DFT results

According to DD-PBE0 on HSE06 geometries, the $\mathrm{C_{Si}}$–$\mathrm{F_{C}}$ center in 4H-silicon carbide (4H polytype, charge +2, spin 1/2, on the hexagonal site of Si and the quasi-cubic site of C, about Cs symmetry, nucleus: Si with 4 C at 1.87 to 1.92 Å, 2.69 Å from the atom with the most spin, mean of 2 alike) (remark: the isotropic part lacks core polarization) has a Fermi-contact hyperfine coupling a for silicon-29 of -71.2 MHz and an anisotropic HF interaction constant b for ²⁹Si (defined by A∥ = a + 2b) of -4.28 MHz.